Calculated properties

## BeP₂ [C2/c, no. 15]
r2SCAN results
electronic permittivity: 9.06
ionic permittivity: 0.27
refractive index: 3.01
birefringence: 0.047
reflectance below the gap: 0.251
electronic polarisability: 8.24 Å³ per formula unit

## SrCaNiF₆ [P3̄1c, no. 163]
HSE06 results
electronic permittivity: 2.06
refractive index: 1.43
birefringence: 0.025
reflectance below the gap: 0.032
electronic polarisability: 8.56 Å³ per formula unit

## AgIn₂SbO₆ [R3, no. 146]
HSE06 results
electronic permittivity: 4.15
refractive index: 2.04
birefringence: 0.053
reflectance below the gap: 0.117
electronic polarisability: 16.0 Å³ per formula unit

## AsPO₅ [C2/c, no. 15]
r2SCAN results
electronic permittivity: 3.28
ionic permittivity: 5.60
refractive index: 1.81
birefringence: 0.075
reflectance below the gap: 0.083
electronic polarisability: 7.67 Å³ per formula unit

## ZrSnF₆ [P2/c, no. 13]
r2SCAN and r2SCAN+rVV10 results
electronic permittivity: 3.09
ionic permittivity: 14.1
refractive index: 1.76
birefringence: 0.082
reflectance below the gap: 0.075
electronic polarisability: 10.5 Å³ per formula unit

## ZnIn₂Te₄ [I4̄, no. 82]
r2SCAN and r2SCAN+rVV10 results
electronic permittivity: 8.73
ionic permittivity: 2.92
refractive index: 2.95
birefringence: 0.030
reflectance below the gap: 0.244
electronic polarisability: 40.2 Å³ per formula unit

## 1:2 ordered perovskite Ba₃MgTa₂O₉
r2SCAN results
electronic permittivity: 4.25
ionic permittivity: 23.7
refractive index: 2.06
birefringence: 0.024
reflectance below the gap: 0.120
electronic polarisability: 25.5 Å³ per formula unit

## MgMnHfS4 [Imma]
r2SCAN and PBEsol+U results
electronic permittivity: 7.00
ionic permittivity: 12.4
refractive index: 2.65
birefringence: 0.309
reflectance below the gap: 0.204
electronic polarisability: 23.8 Å³ per formula unit

## Na₄Mg(SCN)₆ [P3̄1c, no. 163]
HSE06 results
electronic permittivity: 2.69
refractive index: 1.64
birefringence: 0.150
reflectance below the gap: 0.059
electronic polarisability: 38.3 Å³ per formula unit

## B₈O [Cm, no. 8]
HSE06 results
electronic permittivity: 6.07
refractive index: 2.46
birefringence: 0.026
reflectance below the gap: 0.179
electronic polarisability: 9.94 Å³ per formula unit

## CeB2O4Cl [P-1]
HSE06 results
electronic permittivity: 3.19
refractive index: 1.79
birefringence: 0.050
reflectance below the gap: 0.080
electronic polarisability: 10.8 Å³ per formula unit

## Ca₃SbN [Pm3̄m, no. 221]
HSE06 results
electronic permittivity: 8.11
refractive index: 2.85
birefringence: 0.000
reflectance below the gap: 0.231
electronic polarisability: 19.1 Å³ per formula unit

## BaMnSbF [P4/nmm]
PBEsol+U results
electronic permittivity: 7.60
ionic permittivity: 7.23
refractive index: 2.76
birefringence: 0.589
reflectance below the gap: 0.219
electronic polarisability: 16.0 Å³ per formula unit

## Sn₃F₈ [P2₁/c, no. 14]
HSE06 results
electronic permittivity: 2.85
refractive index: 1.69
birefringence: 0.064
reflectance below the gap: 0.066
electronic polarisability: 15.0 Å³ per formula unit

## rocksalt CaSe
r2SCAN and r2SCAN+rVV10 results
electronic permittivity: 5.11
ionic permittivity: 5.65
refractive index: 2.26
birefringence: 0.000
reflectance below the gap: 0.149
electronic polarisability: 7.11 Å³ per formula unit
lab value: electronic permittivity 5.1 (rock-salt), refractive index 2.274 (B1, at 589 nm)

## ilmenite-type NaMgCl₃
HSE06 results
electronic permittivity: 2.57
refractive index: 1.60
birefringence: 0.016
reflectance below the gap: 0.054
electronic polarisability: 9.34 Å³ per formula unit
lab value: NaMgCl3 (phase not stated): refractive index 1.586 (at 589 nm, least principal value)

## Na₃Fe₅O₉ [C2/c, no. 15]
r2SCAN+U and HSE06 results
electronic permittivity: 3.92
ionic permittivity: 6.01
refractive index: 1.98
birefringence: 0.156
reflectance below the gap: 0.108
electronic polarisability: 25.3 Å³ per formula unit

## La₃Gd₅O₁₂ [I2₁2₁2₁, no. 24]
HSE06 results
electronic permittivity: 3.74
refractive index: 1.93
birefringence: 0.004
reflectance below the gap: 0.101
electronic polarisability: 38.1 Å³ per formula unit

## LuWO₄ [I4₁/a, no. 88]
r2SCAN+U and HSE06 results
remark: has imaginary modes
electronic permittivity: 4.55
refractive index: 2.13
birefringence: 0.014
reflectance below the gap: 0.131
electronic polarisability: 9.30 Å³ per formula unit
highest polar longitudinal frequency: 819 cm-1

## BeGeP₂ [I4̄2d, no. 122]
HSE06 results
electronic permittivity: 9.09
refractive index: 3.02
birefringence: 0.004
reflectance below the gap: 0.252
electronic polarisability: 12.2 Å³ per formula unit

## MgHgCd₂S₄ [I4̄2m, no. 121]
r2SCAN and r2SCAN+rVV10 results
electronic permittivity: 5.50
ionic permittivity: 4.53
refractive index: 2.34
birefringence: 0.012
reflectance below the gap: 0.162
electronic polarisability: 28.0 Å³ per formula unit

## Mo₃Te₂Se₄ [P3m1, no. 156]
r2SCAN and r2SCAN+rVV10 results
electronic permittivity: 13.5
ionic permittivity: 0.59
refractive index: 3.68
birefringence: 1.611
reflectance below the gap: 0.328
electronic polarisability: 39.7 Å³ per formula unit

## RbLiMoO₄ [Cc, no. 9]
HSE06 results
electronic permittivity: 2.48
refractive index: 1.57
birefringence: 0.006
reflectance below the gap: 0.050
electronic polarisability: 10.2 Å³ per formula unit

## Ba₃Hf₂O₇ [I4/mmm, no. 139]
HSE06 results
electronic permittivity: 3.94
refractive index: 1.98
birefringence: 0.010
reflectance below the gap: 0.109
electronic polarisability: 22.4 Å³ per formula unit

## FeAlO₃ [R3̄, no. 148]
HSE06 results
electronic permittivity: 4.33
refractive index: 2.08
birefringence: 0.058
reflectance below the gap: 0.123
electronic polarisability: 5.89 Å³ per formula unit

## α-Hg₃S₂Cl₂ [I2₁3, no. 199]
HSE06 results
electronic permittivity: 4.68
refractive index: 2.16
birefringence: 0.000
reflectance below the gap: 0.135
electronic polarisability: 23.5 Å³ per formula unit

## CaSn₂F₆ [P1̄, no. 2]
HSE06 results
electronic permittivity: 2.99
refractive index: 1.73
birefringence: 0.076
reflectance below the gap: 0.071
electronic polarisability: 13.7 Å³ per formula unit

## SiO2 [I-43m]
HSE06 results
electronic permittivity: 1.86
refractive index: 1.36
birefringence: 0.000
reflectance below the gap: 0.024
electronic polarisability: 3.00 Å³ per formula unit
lab value: SiO2 (amorphous): electronic permittivity 2.1, refractive index 1.46 (infrared); SiO2 (quartz, P3121): size of the birefringence 0.009 (approximate value)

## CuMgInTe3 [Cm]
HSE06 results
electronic permittivity: 7.60
refractive index: 2.76
birefringence: 0.039
reflectance below the gap: 0.219
electronic polarisability: 30.6 Å³ per formula unit

## CsFe2Se3 [Cmcm]
r2SCAN+rVV10 and HSE06 results
electronic permittivity: 6.01
ionic permittivity: 2.35
refractive index: 2.45
birefringence: 0.601
reflectance below the gap: 0.177
electronic polarisability: 24.6 Å³ per formula unit

## ZnBeTe₂ [R3m, no. 160]
HSE06 results
electronic permittivity: 7.07
refractive index: 2.66
birefringence: 0.021
reflectance below the gap: 0.206
electronic polarisability: 16.1 Å³ per formula unit

## LaInTeO₆ [P312, no. 149]
r2SCAN results
electronic permittivity: 3.69
ionic permittivity: 9.93
refractive index: 1.92
birefringence: 0.072
reflectance below the gap: 0.099
electronic polarisability: 14.7 Å³ per formula unit